Compound & Symmetry & Method & Result \\
\hline
Yb$_2$FeC$_4$ & Ibam, no. 72 & r2SCAN & Fe-site V$_{zz}$ 7.50 ×10²¹ V/m²; EFG asymmetry parameter η at the Fe site 0.40 \\
La3Pd3In2Sn & Amm2 & r2SCAN & In-site V$_{zz}$ 5.15 ×10²¹ V/m²; EFG asymmetry parameter η at the In site 0.36; magnitude of the In quadrupole coupling constant 96.2 MHz; highest zero-field quadrupole resonance frequency of the In nuclei 15.9 MHz; Sn-site V$_{zz}$ 11.5 ×10²¹ V/m²; EFG asymmetry parameter η at the Sn site 0.40 \\
Y$_2$RhIrSi$_4$ & Amm2, no. 38 & r2SCAN & Rh-site V$_{zz}$ 1.45 ×10²¹ V/m²; EFG asymmetry parameter η at the Rh site 0.63 \\
CdAlNpO$_6$ & P-31c, no. 163 & r2SCAN & Cd-site V$_{zz}$ -0.75 ×10²¹ V/m²; EFG asymmetry parameter η at the Cd site 0.00; Al-site V$_{zz}$ 0.107 ×10²¹ V/m²; EFG asymmetry parameter η at the Al site 0.00; magnitude of the Al quadrupole coupling constant 0.378 MHz; highest zero-field quadrupole resonance frequency of the Al nuclei 0.113 MHz \\
W6MoCr & P4/mmm & r2SCAN & Mo-site V$_{zz}$ 0.39 ×10²¹ V/m²; EFG asymmetry parameter η at the Mo site 0.00; magnitude of the Mo quadrupole coupling constant 0.207 MHz; highest zero-field quadrupole resonance frequency of the Mo nuclei 0.062 MHz; Cr-site V$_{zz}$ -0.20 ×10²¹ V/m²; EFG asymmetry parameter η at the Cr site 0.00 \\
FeHfSbO$_6$ & P4$_2$nm, no. 102 & r2SCAN+U & Sb-site V$_{zz}$ -4.24 ×10²¹ V/m²; EFG asymmetry parameter η at the Sb site 0.04; magnitude of the Sb quadrupole coupling constant 55.7 MHz; highest zero-field quadrupole resonance frequency of the Sb nuclei 16.7 MHz \\
MgIrZnSi & P-6m2 & r2SCAN & Mg-site V$_{zz}$ -0.93 ×10²¹ V/m²; EFG asymmetry parameter η at the Mg site 0.00; magnitude of the Mg quadrupole coupling constant 4.47 MHz; highest zero-field quadrupole resonance frequency of the Mg nuclei 1.34 MHz; Zn-site V$_{zz}$ -0.99 ×10²¹ V/m²; EFG asymmetry parameter η at the Zn site 0.00 \\
Cs6TeBr4 & Cmcm & r2SCAN+rVV10 & Te-site V$_{zz}$ -8.76 ×10²¹ V/m²; EFG asymmetry parameter η at the Te site 0.41 \\